DFT results

According to PBE0-D3(BJ) on r2SCAN+rVV10 geometries, the reaction Si-Si + HBr → Si-Br + H-Si of one molecule with one Si-Si bond in hydrogenated amorphous silicon carbide (SiC:H) with 42% H (modelled as Si40C44H60) (at one 2.39 Å bond picked as typical, with the attacked Si bonded to 1 H, 2 C and 1 Si, and the leaving Si to 2 C and 2 Si at angles of 95°, 115° and 130° to the bond) (remark: barely checked against measurements; the glass is a bond-switching model; probably about 0.2 eV too low, to judge by coupled cluster on molecules; the highest of 2 saddles) has a reaction barrier measured from the free molecule and the empty glass of 2.22 eV and an activation energy Ea from the lowest-energy pre-reaction state at the bond of 1.87 eV.

At the r2SCAN+rVV10 level, the reaction O-Ni(dmamp)* + H2O → O-Ni(OH)* + Hdmamp (co-reactant's ligand exchange; following O-H* + Ni(dmamp)2 → O-Ni(dmamp)* + Hdmamp; the grafted Ni is bonded to one O and one OH of the surface; dmamp = 1-dimethylamino-2-methyl-2-propoxo) on hydroxylated α-cristobalite SiO2(101) with 4.9 single silanols per nm² (in-plane supercell area 1.63 nm²) (remark: this method missed its lab check on barriers; a lower path may exist; a spin crossing wasn't calculated; its electronic state is in doubt; the reference surface isn't in its lowest form; the reference surface relaxed to a lower form) shows a transition-state energy relative to the separated reactants of -0.04 eV.

According to PBE0-D3(BJ) on r2SCAN+rVV10 geometries, the reaction P-O + HBr → P-Br + H-O of one molecule with one P-O bond in Si32P4O74 model of phosphosilicate glass with one phosphorus atom per eight silicon atoms (single representative site, bond length 1.55 Å, bond angle 152° at the leaving O, nearest neighbors 4 O for the attacked P and 1 P and 1 Si for the leaving O) (remark: barely checked against measurements; the glass is a bond-switching model; probably about 0.2 eV too low, to judge by coupled cluster on molecules) has a reaction barrier measured from the free molecule and the empty glass of 2.41 eV and an activation energy Ea from the lowest-energy pre-reaction state at the bond of 2.45 eV.

According to r2SCAN on r2SCAN+rVV10 geometries, the reaction Si-N + CH3OH → Si-OCH3 + H-N of one molecule with one Si-N bond in non-crystalline Si2N2O (for a single 1.73 Å bond selected for its low transition-state energy, attacked Si coordinated by 1 O and 3 N, leaving N by 3 Si at 93° and 156° to that bond) (remark: barely checked against measurements; a learned potential made the glass; probably about 0.2 eV too low, to judge by coupled cluster on molecules; the attacked bond doesn't fully break; a higher saddle may lie on the way) has a reaction barrier measured from the free molecule and the empty glass of 1.41 eV.

At the rev-vdW-DF2 on r2SCAN+rVV10 geometries level, the reaction Si-O + HBr → Si-Br + H-O of one molecule with one Si-O bond in amorphous Si4O5N2 (lowest found in a search over such bonds) (remark: barely checked against measurements; a learned potential made the glass; probably about 0.2 eV too low, to judge by coupled cluster on molecules) shows a reaction barrier measured from the free molecule and the empty glass of 0.00 eV.

At the rev-vdW-DF2//r2SCAN+rVV10 level, the etch step (*Ge)2(*SiCl)SiCl + Cl(g) → (*Ge)(*SiCl)SiCl2 + *Ge• (Cl• breaking the Si-Ge back bond, from the Si side; Ge in place of two of the site's Si neighbours) on Si(100)-(2×1), with one Cl on each dimer atom (1.18 nm² cell) (remark: r2SCAN+rVV10 missed its lab check on barriers; semilocal DFT tends to lower or remove radicals' barriers; the saddle covers only part of the step; the saddle may be that of another motion; without the halogen atom's spin-orbit coupling) shows a transition-state energy relative to the separated reactants of -0.40 eV.

According to rev-vdW-DF2 on r2SCAN+rVV10 geometries, the reaction Ta-N + NH3 → Ta-NH2 + H-N of one molecule with one Ta-N bond in non-crystalline Ta3N5 (arithmetic mean across 2 typical bonds) (remark: barely checked against measurements; a learned potential made the glass; probably about 0.2 eV too low, to judge by coupled cluster on molecules; the search is unsure in glasses with a metal; the molecule may have easier ways to react; at some sites the attacked bond doesn't fully break) has a reaction barrier measured from the free molecule and the empty glass of 2.46 eV.

According to r2SCAN on r2SCAN+rVV10 geometries, the reaction As-As + H2 → As-H + H-As of one molecule with one As-As bond in amorphous As2Se3 (mean over 2 typical bonds) (remark: barely checked against measurements; a learned potential made the glass; probably about 0.2 eV too low, to judge by coupled cluster on molecules; many such bonds gave no path) has a reaction barrier measured from the free molecule and the empty glass of 1.97 eV and an activation energy Ea from the lowest-energy pre-reaction state at the bond of 1.76 eV.